Simulation summary

At the HSE06 level, AgAsO$_3$ (C2/m, #12) shows a computed energy band gap of 2.37 eV.
According to r2SCAN, LuMn$_6$GaGe$_5$ (P-6m2, #187) has a largest site-resolved magnetic moment of 2.55 μ_B, a spontaneous magnetization of 0.00 T, a magnitude of the spin polarization at the Fermi level of 0.0 % and an energy of the lowest non-ferromagnetic order relative to the ferromagnetic state of -16 meV per magnetic atom.
At the r2SCAN+U level, La2Mn7O10 (I-4m2) shows a density of 5.14 g/cm³ and an energy above the convex hull of competing phases of 110 meV atom⁻¹.
According to r2SCAN, ZrTa$_2$B$_7$ (C2/m, #12) has a cell volume per atom of 9.7 Å³/atom.
At the r2SCAN level, CaMg$_2$GaN$_3$ (P6$_3$/mmc, #194) shows a total magnetic moment per atom of 0.00 μ_B/atom.
At the r2SCAN level, EuB2O2F4 (C2) shows a density of 4.57 g/cm³, an energy above the convex hull of competing phases of 137 meV atom⁻¹ and a cohesive energy of the solid of 5.79 eV/atom.
At the G0W0 from r2SCAN level, MgAl$_2$S$_4$ (Pc, #7) shows a computed minimum direct gap minus fundamental gap from G0W0, excluding exciton binding of 0.00 eV.
At the PBE level, BiPd2O4 (P42/mmc) shows an E$_{form}$ of -0.64 eV/atom.
At the PBE level, TcMnGa$_2$ (Fm-3m, #225) shows a density of 8.63 g/cm³, an energy above the convex hull of competing phases of 91 meV atom⁻¹, a cohesive energy of the solid of 4.08 eV/atom and a total DOS at the Fermi energy of 0.51 per eV per atom.
At the PBE level, KVS$_2$ (I-42d, #122) shows a largest site-resolved magnetic moment of 1.64 μ_B, a spontaneous magnetization of 0.22 T, a magnitude of the spin polarization at the Fermi level of 100 % and an energy of the lowest non-ferromagnetic order relative to the ferromagnetic state of 64.7 meV per magnetic atom.
At the PBE level, Be5Al3B4 (I-42m) shows a K$_0$ of 142 GPa.
At the HSE06 level, Sr2CoFeO6 (I4/mmm) shows a bandgap calculated with the HSE06 hybrid functional of 0.00 eV.
According to r2SCAN, NaPd$_2$P$_2$ (I4/mmm, #139) has an E$_{form}$ of -0.58 eV/atom.
At the r2SCAN+D4 level, SbBO$_3$ (Cc, #9) shows a cell volume per atom of 15.6 Å³/atom.
At the r2SCAN+rVV10 level, SrHf2O4F2 (P21/c) shows a cell volume per atom of 12.6 Å³/atom.
At the PBEsol level, AgIO$_3$ (P2$_1$2$_1$2$_1$, #19) shows an E$_{form}$ of -0.28 eV/atom. Experimentally, AgIO3 (Pca21) has a formation enthalpy of -171.1 kJ/mol (298 K).
According to r2SCAN+rVV10, CsNbMo$_2$S$_6$ (P-6, #174) has a cell volume per atom of 24.1 Å³/atom.
According to r2SCAN+rVV10, vacancy-ordered double perovskite Rb$_2$HfBr$_6$ has a cell volume per atom of 32.8 Å³/atom.
At the r2SCAN level, Mg$_2$AsN$_3$ (Cc, #9) shows an E$_{form}$ of -0.63 eV/atom.
At the spin-polarised G0W0 from HSE06 (with PBE+U's spin-orbit coupling added) level, NiF$_3$ (R-3, #148) (start: HSE06) shows a HSE06+G0W0 band gap with spin-orbit coupling of 3.12 eV, a splitting between majority- and minority-spin CBMs (HSE06-based G0W0, SOC included) of 0.07 eV and a separation between the CBM and the lowest empty d state in spin-orbit-corrected one-shot GW starting from HSE06 of 0.00 eV.
According to PBE, UCuP$_2$ (I4/mmm, #139) has a computed energy band gap of 0.00 eV.
According to r2SCAN+rVV10, Tl$_3$HgBr$_5$ (I4/mcm, #140) has a density of 7.08 g/cm³, an energy above the convex hull of competing phases of 26 meV atom⁻¹ and a cohesive energy of the solid of 2.50 eV/atom.
At the PBE level, LaOBr (P4/nmm, #129) shows a density of 5.27 g/cm³, an energy above the convex hull of competing phases of -128 meV atom⁻¹ and a cohesive energy of the solid of 5.90 eV/atom. When it is measured, the density is 6.11 g/cm³ (PbFCl type, X-ray density from lattice constants, X-ray diffraction).
According to HSE06, Li$_2$CuN (P6/mmm, #191) has a computed energy band gap of 0.62 eV.